DFT results

TM predicts that Ti4ZrN4 in I4/m has an average DOS within approximately ±0.2 eV of the Fermi level of 0.473 states/eV per atom.

HSE06 gives tetragonal Cr5 Mo3 in #123 (remark: doubtful) an average DOS within approximately ±0.2 eV of the Fermi level of 0.421 states/eV per atom.

N12-SX predicts that omega-phase Zr has an average DOS within approximately ±0.2 eV of the Fermi level of 0.606 states/eV per atom and an avg. Fermi velocity v_F of 3.704 10⁵ m/s.

OFR2 gives rhombohedral Fe1 Hf2 Mn3 in #166 (+1% strain applied along the [0001] axis) an average DOS within approximately ±0.2 eV of the Fermi level of 0.784 states/eV per atom, a DOS spin polarization near E_F of 22.05 % and a largest local magnetic moment (spin contribution) of 1.725 μB.

HSE06 predicts that monoclinic C2 Si3 in #8 (remark: doubtful) has an average DOS within approximately ±0.2 eV of the Fermi level of 0.136 states/eV per atom.

MS-B86bl predicts that rhombohedral Au2 Ba1 Ga1 in #166 (in the unit cell of BaCu2Ga) has an average DOS within approximately ±0.2 eV of the Fermi level of 0.426 states/eV per atom and an avg. Fermi velocity v_F of 7.529 10⁵ m/s.

BLYP gives HfAgSn in P63mc an average DOS within approximately ±0.2 eV of the Fermi level of 0.346 states/eV per atom.

LDA (VWN) predicts that hexagonal Au2 Sb1 Te1 in #187 has an average DOS within approximately ±0.2 eV of the Fermi level of 0.462 states/eV per atom.

PBEsol predicts that In3Ge in I4/mmm (on the lattice of In3Sn) (remark: doubtful) has an average DOS within approximately ±0.2 eV of the Fermi level of 0.476 states/eV per atom.

HSE06 gives MnRuBi4 in P2/m (remark: not the ground state) an average DOS within approximately ±0.2 eV of the Fermi level of 0.287 states/eV per atom, a DOS spin polarization near E_F of -6.40 % and a largest local magnetic moment (spin contribution) of 3.780 μB.

PBEsol predicts that orthorhombic Al1 Cu1 Ni1 in #44 has an average DOS within approximately ±0.2 eV of the Fermi level of 0.457 states/eV per atom, an avg. Fermi velocity v_F of 6.267 10⁵ m/s, a Voigt–Reuss–Hill shear modulus of 56.03 GPa, an E_VRH of 151.2 GPa, a polarization-averaged intraband plasma energy of 6.929 eV and a bulk resistivity × MFP, directional mean of 7.096 10⁻¹⁶ Ω m².

HSE06 gives orthorhombic Mo4 Ta1 W3 in #47 (+1.5% biaxial (100) strain at constant perpendicular cell length) an average DOS within approximately ±0.2 eV of the Fermi level of 0.407 states/eV per atom, a total energy per atom referenced to zero strain of 15.20 meV per atom and an average of the two in-plane principal stresses (tension taken as positive) of 9.987 GPa.

r2SCAN predicts that B2 PdCu in #221 (8 GPa) has an average DOS within approximately ±0.2 eV of the Fermi level of 0.796 states/eV per atom and an avg. Fermi velocity v_F of 3.555 10⁵ m/s.

PBEsol predicts that C15 TaCr2 (+1.5% biaxial strain parallel to (111)) has an average DOS within approximately ±0.2 eV of the Fermi level of 1.013 states/eV per atom, a total energy per atom referenced to zero strain of 6.654 meV per atom and an average of the two in-plane principal stresses (tension taken as positive) of 5.293 GPa.

TM predicts that β-Sn (uniaxial strain ∥ [100]: -3.6%, transverse dimensions constant) has an average DOS within approximately ±0.2 eV of the Fermi level of 0.426 states/eV per atom, an avg. Fermi velocity v_F of 13.43 10⁵ m/s and a uniaxial stress (+ tensile, − compressive) of -1.925 GPa.

r2SCAN gives tetragonal Nb1 Ru5 Si4 in #123 an average DOS within approximately ±0.2 eV of the Fermi level of 0.353 states/eV per atom.

PBEsol gives orthorhombic Co1 Cu1 Ge4 Mn2 Y2 in #21 an average DOS within approximately ±0.2 eV of the Fermi level of 0.787 states/eV per atom, a Voigt–Reuss–Hill shear modulus of 56.77 GPa, an E_VRH of 143.9 GPa, a largest local magnetic moment (spin contribution) of 2.767 μB, a VRH Poisson's ratio of 0.267 and a v_L (polycrystal) of 4.992 km/s.

PBEsol predicts that hexagonal Al2 Hf1 in #191 (in the unit cell of YAl2) has an average DOS within approximately ±0.2 eV of the Fermi level of 0.466 states/eV per atom and an avg. Fermi velocity v_F of 6.475 10⁵ m/s.

WC predicts that tetragonal Al1 Hg3 La1 in #107 has an average DOS within approximately ±0.2 eV of the Fermi level of 0.424 states/eV per atom.

MS2 predicts that Nb in Im-3m (-2% biaxial strain in the (001) plane) has an average DOS within approximately ±0.2 eV of the Fermi level of 1.526 states/eV per atom and an avg. Fermi velocity v_F of 5.507 10⁵ m/s.

PBEsol gives monoclinic Bi2 Ca1 in #11 (in the unit cell of CaSb2) an average DOS within approximately ±0.2 eV of the Fermi level of 0.316 states/eV per atom.

PBEsol gives tetragonal Ga1 Mn1 Si1 in #139 (-1% biaxial strain parallel to (001)) an average DOS within approximately ±0.2 eV of the Fermi level of 0.689 states/eV per atom, a total energy per atom referenced to zero strain of 2.509 meV per atom and an average of the two in-plane principal stresses (tension taken as positive) of -3.092 GPa.

LDA gives Y2AgSi in Fm-3m an average DOS within approximately ±0.2 eV of the Fermi level of 0.849 states/eV per atom and an avg. Fermi velocity v_F of 2.594 10⁵ m/s.

WC predicts that orthorhombic C4 Hf1 Nb3 in #65 has an average DOS within approximately ±0.2 eV of the Fermi level of 0.356 states/eV per atom.

HSE06 predicts that orthorhombic Hf1 Lu1 Zr2 in #65 has an average DOS within approximately ±0.2 eV of the Fermi level of 1.123 states/eV per atom and an avg. Fermi velocity v_F of 4.060 10⁵ m/s.

PBEsol predicts that hexagonal S2 V1 in #186 has an average DOS within approximately ±0.2 eV of the Fermi level of 0.563 states/eV per atom, a DOS spin polarization near E_F of 4.12 % and a largest local magnetic moment (spin contribution) of 0.642 μB.

HSE06 predicts that orthorhombic Ag1 Sn1 in #51 has an average DOS within approximately ±0.2 eV of the Fermi level of 0.281 states/eV per atom and an avg. Fermi velocity v_F of 11.49 10⁵ m/s.

MS0 predicts that TiPTe in Immm has an average DOS within approximately ±0.2 eV of the Fermi level of 0.104 states/eV per atom.

HSE03+SOC predicts that tetragonal Al1 Cu1 Mo1 in #107 has an average DOS within approximately ±0.2 eV of the Fermi level of 0.378 states/eV per atom and an avg. Fermi velocity v_F of 5.356 10⁵ m/s.

optB88-vdW gives Fe2P-type Pd2Ge an average DOS within approximately ±0.2 eV of the Fermi level of 0.251 states/eV per atom.

PBEsol predicts that hexagonal Co1 Ge1 Re1 in #194 has an average DOS within approximately ±0.2 eV of the Fermi level of 1.300 states/eV per atom.

LDA predicts that WMoO4 in Cmmm (-1.5% uniaxial strain along [001]) has an average DOS within approximately ±0.2 eV of the Fermi level of 0.271 states/eV per atom.